Crystal  Case  Functional  Remark  Segregation energy (from the interior of Si) [eV]
In in place of Si at the interface of SiO2 on Si(001), graded model  0.42×10¹⁴ per cm²  DFT-r2SCAN  an idealized interface; this method failed its lab check  -0.15